## rhombohedral ZrS$_2$ (zirconium disulfide) in R$\bar{3}$m, No. 166
r²SCAN+D3(BJ) results
hole conductivity effective mass (directional harmonic mean): 0.827 m_0

## tetragonal Cu1 Ni5 Te8 in I$\bar{4}$m2, No. 119, neutral $\mathrm{N_{i}}$ center, 28-atom cell
DFT (r2SCAN) results
largest displacement of a host atom: 0.430 angstrom

## orthorhombic Ag1 Ga1 Sc1 (100) in Immm, No. 71, 8.9 Å film
r²SCAN+D3(BJ)-ATM results
surface energy γ: 1.62 J m⁻²

## hexagonal Al1 As1 Ca1 O1 (11$\bar{2}$0) in P6$_3$mc, No. 186, 9.7 Å film
DFT (LDA) results
theoretical E$_g$ (direct): 2.120 eV

## cubic Ga1 Rh1 Ru1 Zr1 (110) in F$\bar{4}$3m, No. 216, 4.4 Å film
r²SCAN+SOC results
density of states within about 0.2 eV of the Fermi energy: 0.584 states/eV per atom

## cubic B1 Co6 Ta2 (111) in Fm$\bar{3}$m, No. 225, 16.9 Å film
SOGGA results
remark: doubtful: it includes the strain energy of another functional's geometry
surface energy γ: 3.06 J m⁻²

## cubic Rh1 Zn7 in Fm$\bar{3}$m, No. 225, $\mathrm{Pt_{Rh}}$ center, 1 in 4
DFT (r2SCAN) results
density of states within about 0.4 eV of the Fermi energy: 0.284 states/eV per atom

## Cs4Rb4ZnHgBi4 in C2/m
DFT-PBEsol results
B$_0$: 10 GPa

## orthorhombic Ge3 La4 Si1 Zn4 in Imm2, No. 44
DFT-PBEsol results
B$_0$: 81 GPa

## rhombohedral Pt4 Yb3 in R$\bar{3}$, No. 148, $\mathrm{Au_{Pt}}$ center (site 1 of 3), 1 in 16
SCAN+rVV10 results
remark: doubtful: it includes the strain energy of another functional's geometry
ΔE$_{sub}$: -0.13 eV

## monoclinic B2 Mo1 Ni1 in P2$_1$/m, No. 11, neutral $\mathrm{V_{Ni}}$ center, 32-atom cell, from the pure elements
BEEF-vdW results
remark: doubtful: it includes the strain energy of another functional's geometry
energy of formation: 1.35 eV

## tetragonal Fe1 Ga2 Ru3 in P4/mmm, No. 123, $\mathrm{Cd_{Ga}}$ center, 1 in 8
DFT (r2SCAN) results
density of states within about 0.4 eV of the Fermi energy: 0.812 states/eV per atom
spin polarization around the Fermi energy: -3.90 %
total spin magnetic moment of the cell: 1.23 μ_B
highest spin magnetic moment among all atomic sites: 3.124 μ_B

## SrCo2N2 in I4/mcm, (100) surface, 6.0 Å film
HISS results
ionization potential: 3.12 eV

## monoclinic Al1 In1 N3 Sc1 in P2/m, No. 10
TASK results
theoretical largest E$_g$ near the Fermi energy: 2.431 eV
theoretical energy gap between occupied and unoccupied states: 2.431 eV

## monoclinic Br1 I1 La1 in P2$_1$/m, No. 11
SCAN+rVV10 results
theoretical band gap E$_g$: 0.00 eV

## monoclinic S1 Se5 Sn6 in C2/m, No. 12
DFT (r2SCAN) results
volume per atom: 26.8 A^3/atom